Calculated properties

formula, method, remark, dissociation energy (T = 0 K) [eV]
SnH2⁻ + AsH3 dissociation channel of gas-phase SnH2(AsH3)⁻, ωB97M-V//ωB97X-D3(BJ), not checked against measurements, 0.10
gas-phase dissociation Si(tBu)F2⁺ → SiF2 + tBu⁺, ωB97M-V//ωB97X-D3(BJ), "not checked against measurements; unsure, as CCSD(T) disagrees", 0.67